r2SCAN molecular dynamics gives one impact of a neutral 6.8 eV Xe atom on bare Pt(111) (incident at 30° from the normal, on a line that passes 0.41 Å from Pt at the top and 0.81 Å from Pt 2.3 Å below the top, slab at 0 K, depths below the host's highest atom, negative above it) (remark: one trajectory, not a mean) a depth of the impinging particle after 1.3 fs of simulation time of -4.41 Å, a depth of the impinging particle after 24 fs of simulation time of -3.78 Å, a depth of the impinging particle after 44.4 fs of simulation time of -3.21 Å, a depth of the impinging particle after 65 fs of simulation time of -2.65 Å, a depth of the impinging particle after 86.5 fs of simulation time of -2.11 Å and a depth of the impinging particle after 101.9 fs of simulation time of -1.87 Å.
r2SCAN molecular dynamics predicts that one impact of a neutral 50 eV Ar atom on clean Si(100) surface with the p(2×2) buckled-dimer reconstruction (normally incident on a substrate at 0 K, aimed 0.1 Å off the outermost silicon atom, along a line 0.10 Å from top-layer silicon and 1.82 Å from silicon 1.4 Å beneath the top, depths from the outermost substrate atom, negative on the vacuum side) (remark: one trajectory, not a mean) has a depth of the impinging particle after 0.8 fs of simulation time of -3.77 Å, a depth of the impinging particle after 5 fs of simulation time of -3.12 Å, a depth of the impinging particle after 9.2 fs of simulation time of -2.47 Å, a depth of the impinging particle after 13.5 fs of simulation time of -1.82 Å, a depth of the impinging particle after 18.1 fs of simulation time of -1.19 Å and a depth of the impinging particle after 19.2 fs of simulation time of -1.08 Å.
r2SCAN molecular dynamics predicts that one impact of a neutral 25 eV Ar atom on fluorinated (-111) facet of m-HfO2 carrying 18.3 F per nm² (incident along the normal, aimed at a point 0.1 Å from the highest Hf atom, on a line that passes 0.54 Å from F 1.8 Å above the top and 0.10 Å from Hf at the top, slab at 0 K, depths below the host's highest atom, negative above it) (remark: one trajectory, not a mean) has a depth of the impinging particle after 1.2 fs of simulation time of -4.95 Å, a depth of the impinging particle after 7.1 fs of simulation time of -4.30 Å, a depth of the impinging particle after 13.1 fs of simulation time of -3.65 Å, a depth of the impinging particle after 19.7 fs of simulation time of -3.02 Å, a depth of the impinging particle after 21.4 fs of simulation time of -2.90 Å and a depth of the impinging particle after 30.5 fs of simulation time of -2.43 Å.
r2SCAN molecular dynamics gives one impact of a neutral 25 eV He atom on clean W(100) (normally incident, aimed 1.08 Å from a top-layer W atom and 1.44 Å from one 1.5 Å deep, substrate temperature 0 K, depths relative to the highest substrate atom, negative above it) (remark: one trajectory, not a mean) a depth of the impinging particle after 39.8 fs of simulation time of -3.15 Å.